## BaAu2Sn in R-3m
DFT (PBEsol) results
elastic stiffness c13: 36.98 GPa
elastic stiffness c33: 62.23 GPa
elastic stiffness c44: 17.68 GPa
Voigt-Reuss-Hill Poisson ratio ν_VRH: 0.338
longitudinal sound speed in the polycrystalline material: 2.764 km s⁻¹
speed of sound (shear waves, polycrystal): 1.367 km s⁻¹

## Cs2PtF4Cl2 in I4/mmm
DFT (PBEsol) results
elastic stiffness c13: 6.20 GPa
elastic stiffness c33: 15.36 GPa
elastic stiffness c44: 4.42 GPa
Voigt-Reuss-Hill Poisson ratio ν_VRH: 0.279
longitudinal sound speed in the polycrystalline material: 2.150 km s⁻¹
speed of sound (shear waves, polycrystal): 1.190 km s⁻¹

## MgZn6O7 in R3m
DFT (PBEsol) results
elastic stiffness c13: 96.31 GPa
elastic stiffness c33: 227.6 GPa
elastic stiffness c44: 34.71 GPa
Voigt-Reuss-Hill Poisson ratio ν_VRH: 0.369

## Co3AgCu2 in P3m1
DFT (PBEsol) results
elastic stiffness c13: 102.5 GPa
elastic stiffness c33: 305.6 GPa
elastic stiffness c44: 59.98 GPa
maximum local spin moment: 1.716 μB
Voigt-Reuss-Hill Poisson ratio ν_VRH: 0.318
longitudinal sound speed in the polycrystalline material: 5.406 km s⁻¹